[DFT-PBEsol] hafnium zirconium titanium nitride Hf2Zr3Ti2N7 [C2/m], uniaxial [001] strain of -3%, laterally clamped: density of states within about 0.4 eV of the Fermi energy = 0.355 states/eV per atom, energy difference ΔE with respect to the unstrained lattice = 18.89 meV atom⁻¹, uniaxial tensile stress (negative in compression) = -18.97 GPa
[DFT-PBE] Pt8GeSi7 [Pm]: density of states within about 0.4 eV of the Fermi energy = 0.249 states/eV per atom
[DFT-PBEsol] Ni-Au-Ag-In compound NiAuAg6In4 [Cm], -2% (010) biaxial strain: density of states within about 0.4 eV of the Fermi energy = 0.346 states/eV per atom, energy difference ΔE with respect to the unstrained lattice = 7.074 meV atom⁻¹, avg. in-plane stress (+ = tension) = -3.357 GPa
[DFT-PBE] titanium molybdenum germanide TiMoGe4 [P2/c]: density of states within about 0.4 eV of the Fermi energy = 0.471 states/eV per atom
[DFT-r2SCAN] ZrNb2TaSi8 [C222]: density of states within about 0.4 eV of the Fermi energy = 0.269 states/eV per atom
[DFT-PBE] ZrV5CN5 [P3m1]: density of states within about 0.4 eV of the Fermi energy = 0.463 states/eV per atom
[DFT-PBE] iridium nickel silicide IrNi3Si8 [R-3m], -1.2% (0001) biaxial strain: density of states within about 0.4 eV of the Fermi energy = 0.258 states/eV per atom, energy difference ΔE with respect to the unstrained lattice = 3.438 meV atom⁻¹, avg. in-plane stress (+ = tension) = -3.097 GPa
[DFT-PBEsol] ruthenium tungsten niobium oxide RuW2NbO8 [Cmmm], pressure: 9 GPa (remark: doubtful): density of states within about 0.4 eV of the Fermi energy = 0.301 states/eV per atom
[AM05] Rh3PtNi2Al6 [P4mm], -2.25% biaxial strain in the (001) plane, other dimensions held: density of states within about 0.4 eV of the Fermi energy = 0.357 states/eV per atom, energy difference ΔE with respect to the unstrained lattice = 17.80 meV atom⁻¹, avg. in-plane stress (+ = tension) = -10.35 GPa
[DFT-r2SCAN] cobalt silicide Co2Si [I4/mmm]: density of states within about 0.4 eV of the Fermi energy = 0.624 states/eV per atom, spin polarization around the Fermi energy = -39.80 %, largest local spin magnetic moment μ_spin = 1.063 μ_B
[DFT-PBE] Sn3C2Ge [P3m1], -3.6% (0001) biaxial strain: density of states within about 0.4 eV of the Fermi energy = 0.345 states/eV per atom
[PBE+D3(BJ)] Al3B5N4P4 [Cm], uniaxial [100] strain of -4.5%: density of states within about 0.4 eV of the Fermi energy = 0.147 states/eV per atom, energy difference ΔE with respect to the unstrained lattice = 10.63 meV atom⁻¹, uniaxial tensile stress (negative in compression) = -6.260 GPa
[DFT-r2SCAN] Ru-Cu-Al compound Ru5Cu2Al7 [P4/mmm], +1.6% (001) biaxial strain (remark: doubtful: the average over energy may be far from the value at the Fermi level itself, and can even change the other way): density of states within about 0.4 eV of the Fermi energy = 0.440 states/eV per atom
[GFN1-xTB (tight binding)] molybdenum rhenium sulfide Mo3ReS8 [Imm2], biaxially strained by +2% in the (010) plane, cell otherwise fixed: density of states within about 0.4 eV of the Fermi energy = 0.241 states/eV per atom
[PBE+D3(BJ)] As [P4/mmm]: density of states within about 0.4 eV of the Fermi energy = 0.355 states/eV per atom, total-energy difference E − E_Pm-3m = -2.48 meV atom⁻¹
[PW91] Ag9InGeBi [P3m1]: density of states within about 0.4 eV of the Fermi energy = 0.328 states/eV per atom
[rev-vdW-DF2] PtSSe [P3m1], P3m1 order with 20% unlike pairs (remark: doubtful: it relaxed to a cell whose proportions differ from the given one's by over 8%): density of states within about 0.4 eV of the Fermi energy = 0.156 states/eV per atom, ΔE relative to the P3m1 ordered structure (60% unlike pairs) = 1.142 meV atom⁻¹
[DFT-PBEsol] zirconium titanium silicide ZrTiSi4 [C2/m]: density of states within about 0.4 eV of the Fermi energy = 0.289 states/eV per atom
[rSCAN] magnesium cadmium copper oxide MgCd3Cu2O6 [P3m1]: density of states within about 0.4 eV of the Fermi energy = 0.278 states/eV per atom
[rSCAN] titanium vanadium oxide TiV3O8 [P2/m], +0.5% (001) biaxial strain: density of states within about 0.4 eV of the Fermi energy = 0.413 states/eV per atom, spin polarization around the Fermi energy = 99.65 %, largest local spin magnetic moment μ_spin = 1.309 μ_B
[DFT-r2SCAN] zirconium hafnium silicide ZrHfSi4 [P2/c]: density of states within about 0.4 eV of the Fermi energy = 0.315 states/eV per atom
[PBE+D3(BJ)] Nb3ReS4Se4 [P3m1], +2% (0001) biaxial strain (remark: doubtful): density of states within about 0.4 eV of the Fermi energy = 0.660 states/eV per atom
[DFT-r2SCAN] palladium arsenide Pd2As [Cmc21], biaxially strained by +1.5% in the (001) plane, cell otherwise fixed: density of states within about 0.4 eV of the Fermi energy = 0.369 states/eV per atom, energy difference ΔE with respect to the unstrained lattice = 5.091 meV atom⁻¹, avg. in-plane stress (+ = tension) = 3.459 GPa
[PBE+D3(BJ)] Sn2Mo2S3Te5 [Pm] (remark: doubtful): density of states within about 0.4 eV of the Fermi energy = 0.396 states/eV per atom
[rev-vdW-DF2] HfTaN2 [C2]: density of states within about 0.4 eV of the Fermi energy = 0.306 states/eV per atom
[rev-vdW-DF2] As2AlB3N6 [P3m1], pressure: 2 GPa: density of states within about 0.4 eV of the Fermi energy = 0.193 states/eV per atom
[DFT-r2SCAN] zirconium aluminum nitride Zr4AlN3 [P63/mmc], constrained to the Ti4AlN3 lattice: density of states within about 0.4 eV of the Fermi energy = 0.211 states/eV per atom
[rev-vdW-DF2] tin zirconium molybdenum sulfide SnZr2MoS8 [P3m1]: density of states within about 0.4 eV of the Fermi energy = 0.261 states/eV per atom
[r2SCAN+D3(BJ)] Hf2S3Se [Imm2], constrained to the Mo2S3Se lattice: density of states within about 0.4 eV of the Fermi energy = 0.245 states/eV per atom
[PBE+D3(BJ)] In2PI [P3m1], -0.8% (0001) biaxial strain: density of states within about 0.4 eV of the Fermi energy = 0.192 states/eV per atom, energy difference ΔE with respect to the unstrained lattice = 0.878 meV atom⁻¹, avg. in-plane stress (+ = tension) = -0.615 GPa
[DFT-PBEsol] LaLuB6C6 [R3m]: density of states within about 0.4 eV of the Fermi energy = 0.220 states/eV per atom
[PW91] SnSiGe2 [Pm], +1.5% biaxial strain in the (100) plane: density of states within about 0.4 eV of the Fermi energy = 0.066 states/eV per atom